When Ni (111) deposited on BaO-ended cubic perovskite-structured BaSnO<sub>3</sub> (001) is calculated with r2SCAN+rVV10, the interfacial distance is 2.50 Å.
We ran r2SCAN+rVV10 on Zn(0001) on ZrO2(−111) (baddeleyite structure) and found that its interfacial distance is 2.26 Å.
When Cr (110) deposited on fluorite-structured CaF<sub>2</sub> (110) is calculated with r2SCAN+rVV10, the interfacial distance is 1.86 Å.
We ran r2SCAN+rVV10 on CuPd (110) deposited on rock salt-structured TiC (110) and found that its interfacial distance is 1.72 Å.
When Cu (001) deposited on Zr-ended orthorhombic perovskite-structured SrZrO<sub>3</sub> (010) is calculated with r2SCAN+rVV10, the interfacial distance is 1.90 Å.
We ran r2SCAN+rVV10 on Cr (110) deposited on In<sub>2</sub>O<sub>3</sub> (110) (bixbyite type) and found that its interfacial distance is 1.11 Å.
We ran r2SCAN+rVV10 on Ga (010) deposited on ZrO<sub>2</sub> (001) (tetragonal zirconia type) and found that its interfacial distance is 1.66 Å.
We ran r2SCAN+rVV10 on In (101) deposited on In<sub>2</sub>O<sub>3</sub> (0001) (corundum type) and found that its interfacial distance is 1.98 Å.